First-principles data

1. CH2CCHCCH on the Al/Co-terminated (110) surface of CoAl: optB88-vdW//rev-vdW-DF2 (remark: the same calculation in rev-vdW-DF2 missed its lab check on binding energies) adsorption free energy in the harmonic approximation at 200 °C and 10 Pa -2.63 eV, adsorption free energy in the harmonic approximation at 300 °C and 10 Pa -2.32 eV, adsorption free energy in the harmonic approximation at 400 °C and 10 Pa -2.00 eV
2. N2O adsorbed on Ni(111): optB88-vdW//rev-vdW-DF2 (remark: the same calculation in rev-vdW-DF2 missed its lab check on binding energies) adsorption free energy in the harmonic approximation at 200 °C and 10 Pa 0.57 eV, adsorption free energy in the harmonic approximation at 300 °C and 10 Pa 0.82 eV, adsorption free energy in the harmonic approximation at 400 °C and 10 Pa 1.07 eV
3. adsorbed SiCl3OC(CH3)(CHC(CH3)(O)) on CoSi2(111) with Si termination: r2SCAN+rVV10//rev-vdW-DF2 (remark: the same calculation in rev-vdW-DF2 missed its lab check on binding energies; a lower, chelated state may have been missed) adsorption free energy in the harmonic approximation at 200 °C and 10 Pa -0.04 eV, adsorption free energy in the harmonic approximation at 300 °C and 10 Pa 0.28 eV, adsorption free energy in the harmonic approximation at 400 °C and 10 Pa 0.59 eV
4. SiHCl3 adsorbed on Si-terminated HfSi(210) (axes b < c < a): rev-vdW-DF2 (remark: this method missed its lab check on binding energies; some starts fell apart, so it may be short-lived) adsorption free energy in the harmonic approximation at 200 °C and 10 Pa -0.47 eV, adsorption free energy in the harmonic approximation at 300 °C and 10 Pa -0.22 eV, adsorption free energy in the harmonic approximation at 400 °C and 10 Pa 0.03 eV
5. adsorbed BH3 on Co(0001): optB88-vdW//rev-vdW-DF2 (remark: the same calculation in rev-vdW-DF2 missed its lab check on binding energies) adsorption free energy in the harmonic approximation at 200 °C and 10 Pa -0.97 eV, adsorption free energy in the harmonic approximation at 300 °C and 10 Pa -0.72 eV, adsorption free energy in the harmonic approximation at 400 °C and 10 Pa -0.47 eV
6. adsorbed CH2CHCHCO on Rh(211): optB88-vdW//rev-vdW-DF2 (remark: the same calculation in rev-vdW-DF2 missed its lab check on binding energies) adsorption free energy in the harmonic approximation at 200 °C and 10 Pa -1.58 eV, adsorption free energy in the harmonic approximation at 300 °C and 10 Pa -1.28 eV, adsorption free energy in the harmonic approximation at 400 °C and 10 Pa -0.98 eV
7. Cu(P(CH3)3)(acac) adsorbed on Al-terminated θ-CuAl2(001), acac: acetylacetonate: RPBE//rev-vdW-DF2 (remark: the same calculation in rev-vdW-DF2 missed its lab check on binding energies; a bond is so stretched that an adsorbate may be little more than its pieces) adsorption free energy in the harmonic approximation at 200 °C and 10 Pa -0.16 eV, adsorption free energy in the harmonic approximation at 300 °C and 10 Pa 0.18 eV, adsorption free energy in the harmonic approximation at 400 °C and 10 Pa 0.51 eV
8. adsorbed RuCl4 on Ru(0001): RPBE//rev-vdW-DF2 (remark: the same calculation in rev-vdW-DF2 missed its lab check on binding energies) adsorption free energy in the harmonic approximation at 200 °C and 10 Pa -2.47 eV, adsorption free energy in the harmonic approximation at 300 °C and 10 Pa -2.18 eV, adsorption free energy in the harmonic approximation at 400 °C and 10 Pa -1.90 eV